Calculations on the (11-20) surface of ScAlO3 [R3c] (10.1 Å film) with GGA-PBE yield an electron affinity of 2.87 eV.

Calculations on the (001) facet of Zr2HfN3 [Immm] (film 19.3 angstroms in thickness) with GGA-PBEsol yield a work function of 2.94 eV.